{"compound": "hafnon (HfSiO4)", "system": "nearest-neighbor V_O–N_O pair, defect charge of -1", "method": "r2SCAN", "remark": "such values missed their lab check", "O 1s core-electron binding energy shift ΔCEBE referenced to defect-free bulk (initial-state model, mean of 2 atoms at a distance of 3.8 Å from the defect centre) [eV]": -0.51, "ΔE_B(O 1s) w.r.t. perfect bulk (initial-state approx., 1 atom, 4.0 Å from defect center) [eV]": -0.40}
{"compound": "monoclinic HfO2", "space_group": "P21/c, #14", "system": "nearest-neighbor V_O–Zr_Hf pair, q = 0, 4-fold coordinated O site, host O–Hf bond lengths 2.14–2.25 Å", "method": "r2SCAN", "remark": "such values missed their lab check", "ΔE_B(O 1s) w.r.t. perfect bulk (initial-state approx., 1 atom, 2.1 Å from defect center) [eV]": 0.08, "initial-state O 1s core-level binding-energy shift relative to the perfect crystal (single atom 2.2 Å from the defect center, lower value of the 2 inequivalent sites at that distance) [eV]": 0.03, "initial-state O 1s core-level binding energy shift relative to the pristine crystal for an atom 2.2 Å from the defect center (higher value of 2 inequivalent site types at that distance) [eV]": 0.14, "ΔE_B(O 1s) w.r.t. perfect bulk (initial-state approx., 1 atom, 2.5 Å from defect center) [eV]": 0.01, "ΔE_B(O 1s) w.r.t. perfect bulk (initial-state approx., 1 atom, 2.8 Å from defect center) [eV]": -0.03, "ΔE_B(O 1s) w.r.t. perfect bulk (initial-state approx., 1 atom, 3.0 Å from defect center) [eV]": -0.05}
{"compound": "alpha-quartz SiO2", "system": "nearest-neighbor H_i–Ge_Si pair, defect charge of -1", "method": "r2SCAN", "remark": "such values missed their lab check", "ΔE_B(O 1s) w.r.t. perfect bulk (initial-state approx., 1 atom, 4.2 Å from defect center) [eV]": -0.69, "ΔE_B(O 1s) w.r.t. perfect bulk (initial-state approx., 1 atom, 4.3 Å from defect center) [eV]": -0.85}
{"compound": "monoclinic ZrO2", "space_group": "P21/c", "system": "N on O's site next to interstitial H, charge 0, on the O site with 3 Zr at 2.05 to 2.16 Å", "method": "r2SCAN", "remark": "such values missed their lab check", "ΔE_B(O 1s) w.r.t. perfect bulk (initial-state approx., 1 atom, 3.3 Å from defect center) [eV]": 0.02, "ΔE_B(O 1s) w.r.t. perfect bulk (initial-state approx., 1 atom, 3.4 Å from defect center) [eV]": 0.06, "ΔE_B(O 1s) w.r.t. perfect bulk (initial-state approx., 1 atom, 3.5 Å from defect center) [eV]": 0.06}
{"compound": "Ga1 In1 O4 Zn1", "space_group": "P2/m, #10", "system": "nearest-neighbor V_O–N_O pair, host with row-type Ga–Zn order, defect in charge state +1 on the O site (neighbors: 2 Ga at 1.88–2.15 Å, 2 Zn at 1.97 Å)", "method": "r2SCAN", "remark": "such values missed their lab check", "ΔE_B(O 1s) w.r.t. perfect bulk (initial-state approx., 1 atom, 4.3 Å from defect center) [eV]": 0.26}
{"compound": "β-Ga2O3", "system": "nearest-neighbor N_O–C_O pair, q = +3, 3-fold coordinated O site, host O–Ga bond lengths 1.84–1.94 Å", "method": "r2SCAN", "remark": "such values missed their lab check", "initial-state O 1s core-level binding-energy shift relative to the perfect crystal (single atom 4.2 Å from the defect center, lower value of the 2 inequivalent sites at that distance) [eV]": 1.11, "initial-state O 1s core-level binding energy shift relative to the pristine crystal for an atom 4.2 Å from the defect center (higher value of 2 inequivalent site types at that distance) [eV]": 1.56}
{"compound": "Hf1 O4 Zr1", "space_group": "Pc, #7", "system": "C_O, +2 charge state, polar o-phase, Hf and Zr ordered on alternate (001) planes, O site with O–Hf = 2.12–2.24 Å (×2) and O–Zr = 2.15–2.26 Å (×2)", "method": "r2SCAN", "remark": "such values missed their lab check", "initial-state O 1s core-level binding-energy shift relative to the perfect crystal (single atom 2.0 Å from the defect center, lower value of the 2 inequivalent sites at that distance) [eV]": 1.86, "initial-state O 1s core-level binding energy shift relative to the pristine crystal for an atom 2.0 Å from the defect center (higher value of 2 inequivalent site types at that distance) [eV]": 1.95, "initial-state O 1s core-level binding-energy shift relative to the perfect crystal (single atom 2.6 Å from the defect center, lower value of the 2 inequivalent sites at that distance) [eV]": 0.17, "initial-state O 1s core-level binding energy shift relative to the pristine crystal for an atom 2.6 Å from the defect center (higher value of 2 inequivalent site types at that distance) [eV]": 0.36, "ΔE_B(O 1s) w.r.t. perfect bulk (initial-state approx., 1 atom, 2.7 Å from defect center) [eV]": 0.49, "ΔE_B(O 1s) w.r.t. perfect bulk (initial-state approx., 1 atom, 2.8 Å from defect center) [eV]": 0.19}
{"compound": "wurtzite ZnO", "space_group": "P63mc", "system": "N on O's site, charge -1", "method": "r2SCAN", "remark": "such values missed their lab check", "O 1s core-electron binding energy shift ΔCEBE referenced to defect-free bulk (initial-state model, mean of 3 atoms at a distance of 3.2 Å from the defect centre) [eV]": -0.52, "O 1s core-electron binding energy shift ΔCEBE referenced to defect-free bulk (initial-state model, mean of 7 atoms at a distance of 3.3 Å from the defect centre) [eV]": -0.50}
{"compound": "bromellite (BeO)", "system": "V_Be, defect charge of -2", "method": "r2SCAN", "remark": "such values missed their lab check", "oxygen 1s initial-state chemical shift in binding energy, referenced to the perfect lattice and averaged over the 3 atoms in the lower-valued of 2 distinct sets lying 1.8 Å from the centre of the defect [eV]": -2.88, "initial-state O 1s core-level binding energy shift relative to the pristine crystal for an atom 1.8 Å from the defect center (higher value of 2 inequivalent site types at that distance) [eV]": -2.79}
{"compound": "alpha-Al2O3", "space_group": "R-3c, #167", "system": "nearest-neighbor Si_Al–Ge_Al pair, defect charge of -2", "method": "r2SCAN", "remark": "such values missed their lab check", "O 1s core-electron binding energy shift ΔCEBE referenced to defect-free bulk (initial-state model, mean of 3 atoms at a distance of 1.8 Å from the defect centre) [eV]": -0.17, "O 1s core-electron binding energy shift ΔCEBE referenced to defect-free bulk (initial-state model, mean of 3 atoms at a distance of 2.5 Å from the defect centre) [eV]": -0.82, "O 1s core-electron binding energy shift ΔCEBE referenced to defect-free bulk (initial-state model, mean of 3 atoms at a distance of 3.4 Å from the defect centre) [eV]": -2.15, "O 1s core-electron binding energy shift ΔCEBE referenced to defect-free bulk (initial-state model, mean of 3 atoms at a distance of 4.1 Å from the defect centre) [eV]": -0.61}
{"compound": "bixbyite In2O3", "space_group": "Ia-3", "system": "Mg on In's site next to a vacancy of O, charge +1, on the In site with 6 O at 2.13 to 2.23 Å", "method": "r2SCAN", "remark": "such values missed their lab check", "ΔE_B(O 1s) w.r.t. perfect bulk (initial-state approx., 1 atom, 2.0 Å from defect center) [eV]": 0.35, "ΔE_B(O 1s) w.r.t. perfect bulk (initial-state approx., 1 atom, 2.1 Å from defect center) [eV]": -0.03, "ΔE_B(O 1s) w.r.t. perfect bulk (initial-state approx., 1 atom, 2.5 Å from defect center) [eV]": -0.08, "ΔE_B(O 1s) w.r.t. perfect bulk (initial-state approx., 1 atom, 2.7 Å from defect center) [eV]": -0.15, "ΔE_B(O 1s) w.r.t. perfect bulk (initial-state approx., 1 atom, 3.2 Å from defect center) [eV]": -0.15, "ΔE_B(O 1s) w.r.t. perfect bulk (initial-state approx., 1 atom, 3.4 Å from defect center) [eV]": 0.82}